Simulation summary

the Ge0.6Al0.4O1.1N0.47–4H-SiC interface was studied in r2SCAN with hybrid band edges (remark: a learned potential made the glass), where its VBO (4H-SiC relative to Ge0.6Al0.4O1.1N0.47) equals 2.161 eV. an OsSr gate electrode on HfO2 was studied in r²SCAN (remark: a learned potential made the glass; this method failed a lab check: effective work function on HfO₂), where its gate electrode EWF equals 3.363 eV. Within r2SCAN+rVV10 with HSE06 band edges, the P3221 CaIr2P2(0001)/P42/mnm MgH2(110) interface is found to have a VBO (CaIr2P2 relative to MgH2) of 3.55 eV and a CBO (CaIr2P2 relative to MgH2) of -0.66 eV. P42/nmc ZrO2(100) on C2/c Bi2Se3O10(100) was studied in r2SCAN+rVV10 with HSE06 band edges, where its VBO (ZrO2 relative to Bi2Se3O10) equals 0.50 eV.